{"compound": "Ca2F3Cl", "space_group": "R3m", "method": "PBE", "computed bandgap [eV]": 5.94}
{"compound": "Al₆PSb₅", "space_group": "Pm, #6", "method": "r²SCAN", "formation enthalpy [eV/atom]": -0.30}
{"compound": "ordered HfSiSe₀.₅S₀.₅", "space_group": "P4mm, #99", "system": "substitutional chlorine on the sulfur site, 1 in 4", "method": "PBE", "substitutional energy [eV]": 0.87}
{"compound": "ordered PtS₀.₄Se₁.₆", "space_group": "P3̄m1, #164", "method": "LDA", "mean density of states in a window of roughly ±0.4 eV centred on E_F [states/eV per atom]": 0.268}
{"compound": "ordered PbZr₀.₅Ti₀.₅O₃(0 1 0) surface", "space_group": "Amm2, #38", "system": "4.0 Å film", "method": "PBEsol", "average nearest-neighbour interatomic distance [Å]": 1.979, "slab thickness d between the centres of the outermost atoms [Å]": 3.617, "min. internuclear distance [Å]": 1.772}
{"compound": "ordered In₀.₅Ga₀.₅S₀.₅Te₀.₅(1 0 0) surface", "space_group": "Pmn2₁, #31", "system": "8.2 Å film", "method": "LDA", "IP [eV]": 5.53}
{"compound": "Ti3MoSi4", "space_group": "Pm", "system": "Sn substituting for Si (site 4 of 4), 25% Sn", "method": "r²SCAN", "mean density of states in a window of roughly ±0.4 eV centred on E_F [states/eV per atom]": 0.592}
{"compound": "KPbP", "space_group": "Imma", "method": "PET-OMat-S (machine-learned potential)", "compression modulus [GPa]": 30}
{"compound": "α-cristobalite silicon dioxide(0 0 1) surface", "system": "8.8 Å film", "experiment": "SiO2 (phase not stated): electron affinity = 0.9 eV", "method": "r²SCAN", "conduction band minimum below the vacuum level [eV]": 4.19}
{"compound": "ordered Si₀.₅Ge₀.₅", "space_group": "P1, #1", "system": "neutral germanium vacancy (site 4 of 4), 32-atom cell, Si-rich", "method": "PBEsol", "E_form [eV]": 3.43}
{"compound": "Mo₃AlC₂N₂", "space_group": "P3̄m1, #164", "system": "substitutional oxygen on the nitrogen site, 12.5% O", "method": "r²SCAN", "length of lattice vector a [Å]": 2.890, "c [Å]": 10.93, "⟨d⟩ from the doped site to its 6 NNs [Å]": 2.184, "change in cell volume per atom [%]": 0.431}
{"compound": "CeCu2SiGe", "space_group": "I4mm", "system": "(100) surface, 4.1 Å film", "method": "MACE-MPA-0 (machine-learned potential)", "surface formation energy [J/m^2]": 1.29}